Simulation summary

orthorhombic Nb-W-Au compound NbWAu8 (#65); r²SCAN+rVV10; mean density of states in a window of roughly ±0.2 eV centred on EF 0.423 states/eV per atom
triclinic Pb3Sn2GeTe6 (#1); WC (remark: doubtful); electron effective mass m* 0.16 m0
trigonal Sr2SiN2F2 (#164); r2SCAN; density 3.489 g cm⁻³; mean nearest-neighbor separation 2.105 Å; lattice constant a 4.020 Å; lattice parameter c 9.158 Å; avg. NN distance at the Si site (2 neighbors) 1.595 Å
tetragonal barium yttrium antimonide (BaYSb) (#129); HSE12s+SOC; mean density of states in a window of roughly ±0.2 eV centred on EF 0.589 states/eV per atom
orthorhombic Mn-Li compound MnLi5 (#65); HSEsol (remark: not the ground state; doubtful: it relaxed to a cell whose proportions differ from the given one's by over 8%); theoretical bandgap energy 0.0 eV
ZrNi6P4 (P-6m2); PBEsol+DMFT; largest long-lived d-shell local moment in the paramagnetic state 0.039 Bohr magnetons; instantaneous d-shell moment (maximum over sites) 1.006 Bohr magnetons; quasiparticle mass renormalisation 1.187
monoclinic Cu2GeS3; r2SCAN; V/N 18 A^3/atom
Cd2HgZnS4 (P-4m2); PET-MAD-S 1.6 (machine-learned potential); bulk modulus 62 GPa
rhombohedral hafnium zinc nitride (Hf2ZnN) (#166), under biaxial strain of +1.2% in the (0001) plane; r²SCAN+D3(BJ)-ATM; mean density of states in a window of roughly ±0.2 eV centred on EF 0.344 states/eV per atom; strain energy 4.033 meV per atom; mean in-plane normal stress in the tension-positive convention 3.486 GPa
monoclinic Co3FeCa2Si2P2 (#5), under biaxial strain of +2.4% in the (001) plane; r2SCAN; mean density of states in a window of roughly ±0.2 eV centred on EF 0.438 states/eV per atom; strain energy 12.36 meV per atom; mean in-plane normal stress in the tension-positive convention 5.373 GPa
cubic Y-Pd-Li compound YPdLi4 (#216); LDA; theoretical bandgap energy 0.0 eV
Sn3Ge2 (Imm2); r²SCAN+SOC; V/N 30 A^3/atom
monoclinic Ga2InTe2Se (#8), under biaxial strain of +3% in the (001) plane; HISS+SOC; theoretical bandgap energy 1.7 eV
Ti2GaN (R-3m); r²SCAN+rVV10; theoretical bandgap energy 0.0 eV
D022 NbAl3 (I4/mmm); r2SCAN; mean density of states in a window of roughly ±0.4 eV centred on EF 0.160 states/eV per atom
cubic ordered Ba0.25Sr0.75O (#221), under biaxial strain of +2% in the (001) plane; LDA+SOC; strain energy 8.388 meV per atom; mean in-plane normal stress in the tension-positive convention 3.690 GPa